DFT results

Q: What does DFT (PBEsol) give for Cu4S3O [I-42m]?
A: The density of states N(E) averaged over approximately E_F ± 0.4 eV is 0.422 states/eV per atom, the maximum phonon frequency at Γ (simulation cell) is 398.2 1/cm and the ΔH_mix relative to CuO (P42/mmc) and CuS (P42/mmc) is 51.62 meV atom⁻¹.

Task: estimate the DFT (PBEsol) result for Na2CaGeCl6 [R3] (-1.5% biaxial strain in the (0001) plane).
Answer: lowest optical phonon frequency at Γ (imaginary shown as negative) 75.73 1/cm, average ε_∞ 3.345, polarization-averaged long-wavelength refractive index 1.829 and refractive index difference n_e − n_o 0.019

Task: estimate the DFT (PBEsol) result for tetragonal SrRu2As2 [I4/mmm].
Answer: density of states N(E) averaged over approximately E_F ± 0.2 eV 0.337 states/eV per atom, VRH shear modulus G 47.85 GPa, Young's modulus (Voigt–Reuss–Hill average) 119.9 GPa, elastic tensor component C11 211.5 GPa, elastic tensor component C12 84.04 GPa and elastic tensor component C13 58.77 GPa

Q: What does r²SCAN+rVV10 give for Sn2Ge3S2Se3 [R3m]?
A: The V/N is 24 Å3/atom.

Q: What does SevenNet-0 (machine-learned potential) give for tetragonal Sc3VRu4 [P4/mmm]?
A: The elastic tensor component C44 is 44.87 GPa, the ν_VRH is 0.391, the polycrystalline longitudinal elastic wave velocity v_l is 5.579 km/s, the polycrystalline transverse sound velocity is 2.365 km/s and the Debye temperature Θ_D from the average sound velocity is 318.2 K.

Q: What does HSE06 hybrid DFT give for RbInO2 [R-3m]?
A: The theoretical bandgap is 3.6 eV.

Q: What does DFT (PBEsol) give for Mg3PCl3 [Pm-3m]?
A: The VRH shear modulus G is 37.57 GPa, the Young's modulus (Voigt–Reuss–Hill average) is 92.35 GPa, the elastic tensor component C11 is 113.3 GPa, the elastic tensor component C12 is 28.55 GPa and the elastic tensor component C44 is 34.68 GPa.

Q: What does HLE16 give for tetragonal BeCdSi2As4 [I-4]?
A: The harmonic mean of the directional hole effective masses is 0.256 m₀.